- process TaHF2(g) + e⁻ → TaF2(g) + H⁺(g) + 2e⁻: CCSD(T)//ωB97X-D3(BJ) (remark: not checked against measurements; a ground state's spin is unsure) thermochemical threshold energy at 0 K 16.73 eV
- bare monoclinic ZrO2(-111), ordered monolayer of the alcohol C18H38O (R-OH → RO* + H*, R = octadecyl, H* on a surface anion), 4.51 molecules per nm², 2 per cell: rev-vdW-DF2 (remark: protons moved, so the layer isn't quite the equation's product) number of gauche bonds in the tails 0 per cell, mean number of bonds to the surface 1 per molecule, mean bond length from the molecule's O to the surface's Zr 2.26 Å
- amorphous InGaZnO4 with 6.9 OH per nm², surface Zn atom (bonded to 3 O, and to F of the adsorbate; 1.2 Å below the adsorbate-free surface's top heavy atom) beside reacted MoF6 (turned into F6MoO (with O from the slab, on In and Zn)), coverage 0.86 per nm²: HSE06 ΔSCF on r²SCAN+rVV10 geometries (remark: its lab check passed, but had no case like this; one small patch, and a learned potential made the glass; the surface is metastable, as it has a lower form; other products may be lower) core-level Zn 2p3/2 binding-energy shift (relative to the substrate's own line) 1.17 eV
- amorphous In-Ga-Zn-O (In:Ga:Zn = 3:1:2), Zn atom (bonded to 4 O; 3.71 Å from the defect) at an O vacancy holding one H (charge -1; as H on metal; the missing O was bonded to 2 In and 2 Zn; nearest metals In at 1.3 Å, In at 1.7 Å, In at 2.8 Å, Zn at 3.8 Å and Ga at 3.8 Å): r2SCAN (remark: such values missed their lab check; a learned potential made the glass; metals trap two of the electrons, and in HSE06 such forms are almost never as stable as charge +1) quadrupole coupling C_Q of ⁶⁷Zn -29.4 MHz, field-gradient asymmetry η 0.79
- cubic indium sesquioxide, O interstitial, charge +1, spin 1/2, about C1 symmetry, nucleus: O with 1 O at 1.32 Å and 2 In at 2.20 to 2.27 Å, 1.32 Å from the atom with the most spin: r²SCAN on HSE06 geometries (remark: in a test radical the isotropic part was over 25% off the all-electron value) isotropic ¹⁷O hyperfine coupling a -50.4 MHz, axial ¹⁷O hyperfine coupling b (A∥ = a + 2b) -66.5 MHz
- densified amorphous SiO2, one H2 molecule: transition-state theory on PBE0-D3(BJ) on r²SCAN+rVV10 geometries (remark: not checked against measurements; the glass is a bond-switching model; uncertain by an order of magnitude or more; a real film may be far more permeable) log10 of the permeability in mol/(m s Pa) (dilute gas, 25 °C, median over 5 cells) -26.5, log10 of the permeability in mol/(m s Pa) (dilute gas, 200 °C, median over 5 cells) -21.5, log10 of the permeability in mol/(m s Pa) (dilute gas, 400 °C, median over 5 cells) -19.0, log10 of the permeability in mol/(m s Pa) (dilute gas, 900 °C, median over 5 cells) -16.4
- Pca2₁ HfO2 with 12.5% Bi on cation sites, compensated by vacancies on 3.12% of O sites, no applied stress, random alloy modelled by one Hf28Bi4O62 SQS, single-domain, axis convention: 1 the longest axis, 3 parallel to P on the fluorite-referenced branch: r²SCAN+rVV10 clamped-ion piezoelectric constant e33 0.61 C/m², internal-strain part of the piezoelectric constant e33 -2.05 C/m², clamped-ion elastic constant C33 415 GPa
- neutral Be atom interacting with a neutral Sc atom in vacuum, lowest potential curve found, separated-atom asymptote set to zero: scalar-relativistic r²SCAN (remark: not checked against measurements) interaction energy (0.07 Å apart) 10722.8 eV, interaction energy (0.1 Å apart) 6350.8 eV, interaction energy (0.125 Å apart) 4479.0 eV, interaction energy (0.15 Å apart) 3326.0 eV, interaction energy (0.2 Å apart) 2011.0 eV, interaction energy (0.25 Å apart) 1294.2 eV